Computed values

Within WC, In4Hf2SnO12 (space group P1) (remark: doubtful: it includes the strain energy of another functional's geometry) is found to have an energy of mixing from In4Sn3O12 and In4Hf3O12 in the P1 structure of 8.695 meV/atom.